DFT results

W7Mo (space group C2/m), +1.2% (001) biaxial strain / GFN1-xTB (tight binding) / energy relative to the unstrained structure 7.393 meV/atom / direction-averaged in-plane stress σip (positive for tension) 5.293 GPa
BiSbS3 (space group C2/m), keeping the BiSbSe3 lattice / r2SCAN+D3(BJ) / theoretical band gap 1.15 eV
PbSnCdSe3 (space group I4mm), at 2 GPa / DFT (LDA) (remark: doubtful) / density of states N(E) averaged over approximately EF ± 0.2 eV 0.071 states/eV per atom
IrMoO5 (space group Amm2), +2.4% (001) biaxial strain / DFT-PBEsol / volume 13.4 Å³/atom
NbMoS4 (space group P-6m2), [11-20] axis strained uniaxially by +1% / GFN1-xTB (tight binding) / density of states N(E) averaged over approximately EF ± 0.2 eV 0.749 states/eV per atom / energy relative to the unstrained structure 0.682 meV/atom / tension-positive uniaxial stress 1.141 GPa
Co5Ni2SiGe3 (space group P-6m2), under 12 GPa / DFT-r2SCAN / magnetization M 0.33 μ_B/atom
WSSe (space group R3m) / PBE+D3(BJ) / volume 18.5 Å³/atom
TiV4Si3 (space group I4/mcm), +2.4% (001) biaxial strain / DFT-r2SCAN / volume 13.7 Å³/atom
HgSiBi2 (space group P3m1), under 1.5 GPa / DFT-PBEsol / volumetric strain -3.413 %
NiMo (space group P-6m2), keeping the NiFe lattice / DFT-PBEsol / average Fermi velocity 6.048 10⁵ m/s / largest local magnetic moment (spin contribution) 0.000 μ_B
Ge2PBr, freestanding sheet, biaxially strained in plane by -2% / DFT-PBEsol / theoretical band gap 0.90 eV
Ta2S5 (space group Pbam) / DFT-PBEsol / crystallographic density Dx 4.851 g cm⁻³ / mean nearest-neighbour (NN) spacing 2.294 angstrom / a-axis length 5.975 angstrom / lattice parameter b 15.30 angstrom / c 3.910 angstrom / average distance from the S site to its 2 nearest neighbors 2.357 angstrom
rock-salt ZrN (space group Fm-3m), +3% biaxial strain in the (001) plane / SCAN / density of states N(E) averaged over approximately EF ± 0.2 eV 0.333 states/eV per atom / average Fermi velocity 10.05 10⁵ m/s / energy relative to the unstrained structure 38.60 meV/atom / direction-averaged in-plane stress σip (positive for tension) 15.47 GPa
PbCdS2 (space group P3m1), on the lattice of PbCdSe2 / PBEsol0 / theoretical Eg (direct) 2.962 eV
2H-CuScO2 (space group P6_3/mmc) / DFT-HSE06 / theoretical band gap 3.77 eV [measured: CuScO2 (phase not stated): optical gap 3.3 eV]
ScSbSTe2 (space group R3m) / PET-OMat-S+D3(BJ) (machine-learned potential) / E_f -0.70 eV/atom
Li2VO3 (space group Cc) / PET-OMat-S (machine-learned potential) / incompressibility 105 GPa
TiO2(B) (space group C2/m), [001] axis strained uniaxially by +1.2% / AM05 / electron band mass 1.87 mₑ [measured: unstrained TiO2 (anatase, I41/amd): electron mass 1 m_e (smallest effective mass, slightly oxygen-deficient)]
TiS2 (space group P-3m1), +1.5% (0001) biaxial strain / DFT (LDA) (remark: doubtful) / density of states N(E) averaged over approximately EF ± 0.2 eV 0.187 states/eV per atom
Hg4SSe2Te (space group Cm) / HSE03 / theoretical band gap 0.00 eV
W2S3Se (space group Cm), uniaxial ε_[010] = -1.5%, ε⊥ = 0 / HSE06@PBE / theoretical Eg (direct) 1.955 eV
Al2SeS, freestanding sheet / DFT (LDA) (remark: without LO-TO splitting) / highest phonon wavenumber at q = 0 (without LO–TO splitting) 485 cm-1
TaNbSb2 (space group Pc) / PET-OMAD-S (machine-learned potential) (remark: without LO-TO splitting) / highest phonon wavenumber at q = 0 (without LO–TO splitting) 255 cm-1
Sc5NiN6 (space group P-3m1) / DFT-PBE / largest local magnetic moment (spin contribution) 0.625 μ_B